Simulation summary

Compound  Symmetry  Theory  Result
Eu2Ir2GeC  Immm  DFT-r2SCAN  interband ε2 (0.5 eV) 38; interband ε2 (0.75 eV) 36; interband ε2 (1 eV) 25; interband ε2 (1.25 eV) 26; interband ε2 (1.5 eV) 18; interband ε2 (2 eV) 8.6
tetragonal Zr2Rh5GaB2  P4/mbm, No. 127  DFT-r2SCAN  interband ε2 (3 eV) 18; interband ε2 (5 eV) 14
cubic ordered Mg0.5Zn0.5Au  Fm-3m, No. 225  DFT-r2SCAN  interband ε2 (3 eV) 4.0; interband ε2 (5 eV) 3.4
EuCu2Si2  I4/mmm  DFT-r2SCAN  interband ε2 (3 eV) 11; interband ε2 (5 eV) 8.2